Calculated properties

r2SCAN+rVV10 gives the etch step (*Ge)2(*GeH)Ge(OH) + HCl(g) → (*Ge)(*GeH)GeCl(OH) + *GeH (HCl breaking the Ge-Ge back bond) on Ge(100)-(2×1) surface with one OH and one H per dimer (all OH on the same side of the dimer row) (at the Ge initially bonded to O at 1.80 Å and to Ge at 2.44, 2.45 and 2.52 Å, breaking its 2.45 Å bond, 1.28 nm² cell) (remark: the saddle covers only a later part of the step) a change in the cell's outward dipole (at the transition state, from the surface before the step) of -0.04 e Å, a Hirshfeld charge of the reacting Cl atom (at the transition state) of -0.15 e and a Hirshfeld charge of the reacting H atom (at the transition state) of 0.02 e. r2SCAN+rVV10 predicts that the etch step (*N)SiF3 + H2O(g) → *NH + SiF3(OH)(g) (H2O breaking the last Si-N back bond; once the site has reacted with 2 HF) on (0001)-oriented β-Si<sub>3</sub>N<sub>4</sub> capped with F and NH at respective areal densities of 6.0 and 6.0 per nm² (lateral cell size: 1.50 nm²) has a change in the cell's outward dipole (at the transition state, from the surface before the step) of 0.04 e Å and a change in the cell's outward dipole (after the step, with any gaseous product gone, from the surface before the step) of 0.26 e Å. r2SCAN+rVV10 predicts that the etch step F2(g) → F (on the site's neighbour Si) + F (on the site's neighbour Si), with the surface's Si-Si and Si-Si parted (the first reaction of F2 near the C-Si back bond of (*Si)2(*SiH)CH; C in place of the reacting Si atom) on (2×1) Si(100) with one hydrogen atom chemisorbed on each atom of the surface dimers (lateral cell size: 1.18 nm²) has a change in the cell's outward dipole (with the products adsorbed, from the surface before the step) of -0.27 e Å. r2SCAN+rVV10 gives the reaction Ge-O-H* + SiH(NMe2)3 → Ge-O-SiH(NMe2)2* + HNMe2 (next cycle's ligand exchange; following O-H* + GeCl4 → O-GeCl3* + HCl and then O-GeCl3* + H2O → O-GeCl2(OH)* + HCl and then O-GeCl2(OH)* + H2O → O-GeCl(OH)2* + HCl and then O-GeCl(OH)2* + H2O → O-Ge(OH)3* + HCl; the grafted Ge is bonded to one O of the surface) on (101) surface of α-cristobalite SiO<sub>2</sub> with 4.9 Q³ silanols per nm² (computational cell spanning 1.63 nm^2) a change in the cell's outward dipole (after the step, with any gaseous product gone, from the surface before the step) of 0.31 e Å.